Q: What does PET-OMat-S (machine-learned potential) give for the neutral V_Ni defect in UNi₂P₂ in I4/mmm (25-atom cell, from the pure elements)?
A: The defect formation energy is 0.81 eV.

Task: estimate the HSEsol result for La₅InTe₄ in I4/m.
Answer: N(E) within ~0.4 eV of E_F 0.369 states/eV per atom

Task: estimate the PET-OMat-S (machine-learned potential) result for Co₃Ni₂Si₅ in P4/mmm.
Answer: VRH shear modulus G 29.74 GPa, Young's modulus E in the Hill approximation 84.83 GPa, elastic stiffness c11 206.8 GPa, elastic stiffness c12 195.1 GPa, elastic stiffness c13 176.6 GPa and elastic stiffness c33 214.8 GPa

Q: What does r²SCAN give for a (100)-oriented surface of WTiO₄ in P2₁2₁2 (9.3 Å film)?
A: The theoretical min. direct gap is 0.388 eV.

Q: What does GGA-PBEsol give for a (101̄0)-oriented surface of YCuPb in P6₃mc (15.8 Å film)?
A: The theoretical band gap is 0.00 eV.

Q: What does SCAN give for a neutral Ga-on-Sb antisite (site 3 of 4) in InGa6P3Sb4 in Cm (42-atom cell, from the pure elements) (remark: doubtful: it includes the strain energy of another functional's geometry)?
A: The defect formation energy is 0.92 eV.

Q: What does HSE give for a (101)-oriented surface of SrAl₂Te₄ in P4/nbm (7.7 Å film)?
A: The VBM depth below vacuum is 5.83 eV.

Task: estimate the HSE result for a (100)-oriented slab of Mg₂Ag₂In (about 8 Å thick (on the ordered crystal's own axes)).
Answer: work function Φ 3.83 eV

Experiment gives GeS2 (amorphous, glass) an optical gap of 3.2 eV (approximate).
Q: What does DD-r2SCANH give for GeS₂ in Pc?
A: The theoretical maximum bandgap in the neighbourhood of the Fermi energy is 4.279 eV and the theoretical gap between the highest occupied and lowest unoccupied levels is 4.279 eV.

Task: estimate the HSE result for the (100) surface of W7Ag in Cmmm (6.3 Å film).
Answer: theoretical band gap 0.00 eV

Task: estimate the HSE result for a (100)-oriented surface of Cs₂ZnSnTe₄ in I4̄2m (4.5 Å film).
Answer: theoretical min. direct gap 2.328 eV

Q: What does PBE0 give for ThTlAuSeS₂ in Cmcm?
A: The median ħω of optical transitions is 5.973 eV.

Q: What does HSE give for the (110) surface of NaLi2Sb in Fm-3m (21.5 Å film)?
A: The VBM depth below vacuum is 4.00 eV.

Task: estimate the GGA-PBEsol result for Y substituting for Sc in a sheet of ScSe2 (1 in 12).
Answer: EA 4.39 eV

Task: estimate the r²SCAN result for the Pt_Ir defect in FeIr₃ in Pm3̄m (8.33% Pt).
Answer: N(E) within ~0.4 eV of E_F 0.805 states/eV per atom and spin polarization near the Fermi level 20.94 %

Q: What does r²SCAN give for La₂Pd₂Sn in P4/mbm?
A: The lattice parameter a is 7.946 Å, the unit cell dimension c is 3.928 Å, the D_calc is 8.161 g/cm3, the avg. NN distance r_NN is 2.930 Å and the min. internuclear distance is 2.814 Å.

Task: estimate the HSE06+D3 result for Ga2SeS in Pmn21.
Answer: lattice parameter a 3.669 Å, lattice parameter b 16.11 Å, unit cell dimension c 6.351 Å, D_calc 4.432 g/cm3, avg. NN distance r_NN 2.362 Å and mean interlayer d-spacing 8.056 Å

Task: estimate the PET-MAD-S 1.6 (machine-learned potential) result for a neutral Hg-on-Zn antisite (site 1 of 2) in MgHg2Zn2Te5 in Cm (30-atom cell, from the pure elements).
Answer: defect formation energy 0.64 eV

Q: What does HSE give for a (112̄0)-oriented surface of BaHfAu₂Ga₂ in P6̄m2 (8.9 Å film) (remark: doubtful: it includes the strain energy of another functional's geometry)?
A: The surface energy is 1.23 J/m2.

Q: What does vdW-DF-C09 give for the Ni_Cu defect in chalcopyrite CuAlSe₂ (1 in 16) (remark: doubtful: it includes the strain energy of another functional's geometry)?
A: The energy of substitution is 1.00 eV.

Task: estimate the r2SCAN+rVV10 result for a 2D slab of SnGeSSe in P2₁/m (1 layer).
Answer: EA 3.77 eV

Q: What does LDA give for the Sn_Al defect (next to 6 Al and 6 Cu) in Cu₃Al₄ in R3̄m (2.78% Sn)?
A: The N(E) within ~0.4 eV of E_F is 0.327 states/eV per atom.

Task: estimate the HSE result for Sr4Al5Ga in Amm2 (remark: doubtful: the cell and its end members may not have kept one structure).
Answer: energy of mixing ΔE_mix (reference states: Sr₂Ga₃ and Sr₂Al₃, both in space group Cmcm) -1.057 meV atom⁻¹

Task: estimate the r²SCAN result for a neutral Se-on-S antisite (site 2 of 2) in Hf4S2Se5Te in P3m1 (48-atom cell).
Answer: N(E) within ~0.4 eV of E_F 0.135 states/eV per atom